Formula	Symmetry	Functional	Remark	Formation energy referenced to the Pmm2 phases of YScIn₂N₄ and YScAl₂N₄ [meV atom⁻¹]
orthorhombic InAlScYN₄	Pmm2, No. 25	PET-OMat-S (machine-learned potential)	doubtful: the cell and its end members may not have kept one structure	22.63